DFT results

Q: What does HSE06 hybrid DFT give for the (110) surface of Cu2InGaTe4 [I-4] (ending in Te over CuGa, from the bulk band edges)?
A: The ionization energy is 5.2 eV.